Computed values

formula, space group, case, method, remark, result
Sn in place of one Pd atom in the top plane of the Pd(111) surface, -, -, rev-vdW-DF2, this method missed its lab check on pure metals, "substitution energy E_sub (Sn from solid α-Sn, Pd to solid Pd) -2.65 eV; seg. energy (ref. like site at depth 4.5 Å, negative favors this site) -0.43 eV"
gaseous Rh(MeCp)(CO)2, -, name: dicarbonyl(methylcyclopentadienyl)rhodium, ωB97X-D3(BJ), -, Hirshfeld atomic charge of Rh 0.21 e; Hirshfeld (stockholder) charge of the MeCp moiety -0.07 e; net charge on each carbonyl ligand from Hirshfeld population analysis -0.07 e
amorphous HfO2 with 6.7 OH per nm², -, "hexafluoroacetylacetone (enol) adsorbed, 1.19 nm² cell", transition-state theory on optB88-vdW//r2SCAN+rVV10, not checked against measurements; one patch of a glass that a learned potential made, "activation energy for molecular desorption from the Arrhenius equation at 250 °C 1.13 eV; log10[k_des,mol (s⁻¹)] at 150 °C 4.6; log10[k_des,mol (s⁻¹)] at 250 °C 7.2; log10[k_des,mol (s⁻¹)] at 350 °C 8.9; log10[k_des,mol (s⁻¹)] at 450 °C 10.1"
3C-SiC, F-43m, "Pt on C's site, charge +2", GGA-PBEsol, "from a small supercell, whose images affect the defect strongly", on-site IFC of Pt (isotropic) 22.2 eV/Å²
asymmetric 27.8° grain boundary (2 -8 7)/(-10 4 1) (Σ13) in bcc W, -, -, r²SCAN, not checked against measurements, grain boundary energy (γgb) 2.85 J/m2
non-crystalline In–Ga–Zn oxide with [In]:[Ga]:[Zn] = 2:2:1, -, "O atom (bonded to 2 Ga and 1 Zn at 1.84 to 2.00 Å), non-defective cell, melt-quench realization 3", r²SCAN, such values missed their lab check; a learned potential made the glass, C_Q(¹⁷O) 4.17 MHz; ηQ 0.42
an extra La atom in amorphous LaAlO3, -, "charge +3, mean over cells", r²SCAN, a learned potential made the glass, Bader charge on the lanthanum (La) atom at the migration transition state 2.09 e; total magnetic moment at the transition state of migration 0 μ_B; nearest-neighbor distance of La at the transition state of migration 2.19 Å; strain energy of the amorphous host at the migration saddle point 8.23 eV
surface reaction CH2CHCH2(ads) + O(ads) → CH2CCH2(ads) + OH(ads) on Ru(0001), -, -, rev-vdW-DF2, this method missed its lab check, Ea relative to separately adsorbed reactants 1.52 eV
fully passivated Ge(100)-2×1 with one OH on each dimer atom along one side of the row and one H on each along the other, -, "band of the O-H stretch of hydrogen-bonded OH bonded to Ge (one mode per cell) at the reacting site after the step O-H* + Hf(NMe2)4 → O-Hf(NMe2)3* + HNMe2, supercell cross-section 1.3 nm²", GGA-PBEsol, "not checked against measurements; the product may have lower forms; rough, from few k-points", IR intensity per cell summed over both in-plane directions 1400 km/mol
"HfO2:Y,Sc (antipolar Pbca, Y = 6.25% of cations, Sc = 6.25% of cations, compensating V_O = 3.12% of O sites)", -, "0 GPa, Hf28Y2Sc2O62 quasirandom supercell, single configuration", GGA-PBEsol, not checked against measurements, energy relative to the polar orthorhombic Pca2_1 phase -5.6 meV per formula unit
gas-phase DI process e⁻ + BCl(AsH3) → 2e⁻ + BCl⁺ + AsH3, -, -, PBE0-D3(BJ)//ωB97X-D3(BJ), not checked against measurements; the neutral has a lower form, thermochemical threshold at 0 K 9.80 eV
acac* + H2O* → Hacac* + OH* on Mo(321), -, "Hacac: acetylacetone (enol), acac: acetylacetonate", rev-vdW-DF2, not checked against measurements, "surface reaction energy ΔE, each adsorbate in its own cell -0.45 eV"
amorphous Si3N4 with 4.3 NH2 and 4.3 NH per nm², -, "reaction N-H* + BuCCH → N-(BuCCH·H)* (BuCCH = 1-hexyne), 1.16 nm² cell", ωB97M-V//r2SCAN+rVV10, r2SCAN+rVV10 missed its lab check on barriers; its edge-sharing tetrahedra may be unusually reactive; one patch of a glass that a learned potential made; the slab has a lower form, transition-state energy relative to the adsorbed state 1.94 eV; transition-state energy referenced to the reactants at infinite separation 1.11 eV
the aqueous cleavage of the Si-N bond of Si(NH2)3-N(CH3)SiH3 (a cluster model of SiCN) by acid hydrolysis with H3O⁺, -, "3 further explicit waters, etchant at 1 mol/L, a second alternative to the lowest path found, associative path", LC-ωPBE-D3(BJ)/SMD//B3LYP-D4, this method missed its lab check; ωB97M-V's Si-N barriers are far below those from measured etch rates, Gibbs energy of activation at 25 °C taken as the largest increase from the reactants or any preceding minimum 64.2 kJ/mol
SnO2 (P42/mnm) with Ta on 3.12% of the Sn sites (8.6×10²⁰ cm⁻³), -, "periodic array of neutral dopants, at the undoped r2SCAN lattice", r²SCAN, the same calculation in HSE06 missed its lab check, "Δm*_opt/m*_opt due to SOC (rigid-band undoped host, same electron count) 0.0 %"
the gas-phase ion-pair formation e⁻ + CHF2CF2CH2F → CH2FCF2⁻ (as loosely held pieces) + CHF2⁺ + e⁻, -, "parent molecule: 1,1,2,2,3-pentafluoropropane", ωB97M-V//ωB97X-D3(BJ), not checked against measurements, thermochemical threshold at 0 K 10.37 eV
a-InZnO (In:Zn = 1:5), -, "O atom (bonded to 1 In and 3 Zn at 1.94 to 2.20 Å), non-defective cell, melt-quench realization 1", r²SCAN, such values missed their lab check; a learned potential made the glass, C_Q(¹⁷O) -2.64 MHz; ηQ 0.71
gas-phase reaction [AlCl2(NEt2)]2 → 2 AlCl2(NEt2), -, -, CCSD(T)//PBE0-D3(BJ), not checked against measurements, ΔH_diss(298 K) 275.8 kJ/mol
pentatitanium trisilicide, P63/mcm, interstitial Si (Si_i), PBEsol + dilute-defect thermodynamics, not checked against measurements, "effective energy of formation of the defect at low temperature, stoichiometric crystal 1.46 eV"
"Al-substituted SrTiO3 perovskite (2 Al replacing Ti, 1 O vacancy, 4-f.u. cell)", -, "lowest-energy config. found, stress = 0, SG P4/mmm, pseudocubic a ≤ b ≤ c", PBEsol on r2SCAN+rVV10 geometries, not checked against measurements, average a-axis dynamical effective charge of strontium 2.43 e; average Sr Born charge Z* parallel to b 2.43 e; Born effective charge along c averaged over all Sr ions 2.71 e; average a-axis dynamical effective charge of aluminum 4.02 e; average Al Born charge Z* parallel to b 4.02 e; Born effective charge along c averaged over all Al ions 2.15 e
the aqueous equilibrium HCl ⇌ Cl⁻ + H⁺, -, -, ωB97M-V/SMD//B3LYP-D4 with 12 explicit outer waters, the method's mean absolute error on like measurements is 1.1 log units; a species often fell apart among outer waters, pK_a at 25 °C -7.3; standard Gibbs free energy of reaction at 25 °C -41.5 kJ/mol
organosilicate glass (SiCOH) with 25% of its bridges as Si-CH2-Si (Si32C16O48H32 model), -, "one Cl2 molecule, site: bottleneck of one cell, ring atoms: 8 Si, 1 C, 7 O, center to nearest atom of undisturbed glass: 1.45 Å, closest contact: Cl–H 2.40 Å", r2SCAN+rVV10, "not checked against measurements; the glass is a bond-switching model; for the intact gas, which may also react with the glass", "activation energy of permeability (peak of the lowest-barrier path across the glass, gas-phase reference) 0.74 eV; diffusion barrier (highest point on the lowest-barrier path through the glass, relative to the lowest-energy site) 1.28 eV; change in the permeation barrier due to zero-point motion 0.04 eV"
gas-phase oxidative addition Ir(MeCp) + NH3 → IrH(MeCp)(NH2), -, -, ωB97X-D3(BJ), -, "q(Ir) (Hirshfeld, product) 0.10 e"
gas-phase electron-impact dissociative ionization e + CoOBr2 → CoBr2⁺ + O + 2e, -, -, ωB97M-V//ωB97X-D3(BJ), "not checked against measurements; unsure, as CCSD(T) disagrees; a ground state's spin is unsure", thermochemical threshold at 0 K 11.82 eV
titanium monosilicide, Pnma, "O bound to the Si vacancy, relative to the defect-free crystal, O adjacent to 5 Ti, H2O as O source and H2 as by-product, pure Si as reservoir for the removed Si", PBEsol on rescaled r2SCAN geometries, not checked against measurements, solution energy without ZPE correction 1.13 eV; solution energy including r2SCAN zero-point energy 0.90 eV
non-crystalline In–Ga–Zn oxide with [In]:[Ga]:[Zn] = 4:2:3, -, "Zn atom (neighbours O at 1.97, 1.98, 2.00 and 2.16 Å; nearest metal Zn at 2.83 Å; 2.3 Å from the defect) at an O vacancy (charge +2; the missing O was bonded to 2 In and 2 Zn; nearest metals Zn at 2.3 Å, In at 2.5 Å, Zn at 2.6 Å, In at 3.1 Å and In at 3.3 Å)", HSE06 ΔSCF on r2SCAN geometries, "not checked against measurements; a learned potential made the glass; without the cell's charged background, about 0.2 eV higher per unit of positive charge", Zn 2p XPS binding energy shift vs. the mean over Zn atoms in the defect-free film 0.33 eV
low-density a-InGaZnO4 model with ρ = 5.24 g·cm⁻³, -, "O atom (bonded to 2 In, 1 Ga and 1 Zn at 1.94 to 2.28 Å), non-defective cell, melt-quench realization 2", r2SCAN with semicore states, such values missed their lab check; a learned potential made the glass, C_Q(¹⁷O) 2.50 MHz
gas-phase dissociative ionization e⁻ + Mo(NtBu)2(OH) → Mo(NtBu)(OH) + NtBu⁺ (rearranged) + 2 e⁻, -, -, r2SCAN-D4//ωB97X-D3(BJ), not checked against measurements, thermochemical threshold at 0 K 10.33 eV
GaMe3 adsorbed on amorphous SiO2 with 4.1 F per nm², -, "coverage 0.69 per nm², intact", HSE06-D3//r2SCAN+rVV10, "not checked against measurements; one small patch, and a learned potential made the glass; the surface is metastable, as it has a lower form", "E_slab+ads − E_slab − E_ads,free -0.62 eV"
amorphous SiO2 layer between (001)-oriented TiN electrodes with an additional 1.7 oxygen atoms per square nanometre, -, N atom (bonded to 6 Ti at 2.09 to 2.13 Å; 4.2 Å into the electrode from the electrode's outer plane) in a stack, LAK ΔSCF on r2SCAN geometries, atoms' shifts narrowly missed their lab check; one small model of the interface, "XPS binding energy of N 1s with respect to the Fermi level, calibrated to a single experimental line 397.17 eV; N 1s BE shift vs. the electrode-interior average 0.00 eV"
pyridine adsorbed on bare α-MoO3(010), -, "adsorbed as the whole molecule, 0.77 per square nanometre", r2SCAN+rVV10, -, shortest nonbonded distance from H of the adsorbed species to O of the substrate surface 2.56 Å
amorphous TiO2 with 4.1 OH per nm², -, "reaction MoCl5 → MoCl4* + Cl* at a full inhibitor layer of butylphosphonic acid (bound by BuPO3H2 + OH* → PC4H10O3* + H2O; 3.4 per nm²), less one molecule per cell,, 1.46 nm² cell", r2SCAN+rVV10, not checked against measurements; one patch of a glass that a learned potential made; the reference layer relaxed to a lower form, ΔEr for forming the adsorbed products from the non-interacting reactants -0.76 eV